Calculations on Mg on Ni's site next to a vacancy of Ni in Ni [Fm-3m] (in the lowest form on its migration path) with PBEsol yield an on-site magnetic moment of the solute of 0.0 Bohr magnetons and a change in total magnetic moment due to the defect of -2.3 Bohr magnetons. With RPBE, we obtain for a substitutional scandium dopant in bcc iron an on-site magnetic moment of the solute of -0.3 Bohr magnetons and a change in total magnetic moment due to the defect of -3.9 Bohr magnetons. With PBEsol, we obtain for vanadium (V, which isn't a vacancy) on Co's site next to a vacancy of Co in hcp Co [P63/mmc] (in the lowest form on its migration path) an on-site magnetic moment of the solute of -1.1 Bohr magnetons and a change in total magnetic moment due to the defect of -6.6 Bohr magnetons.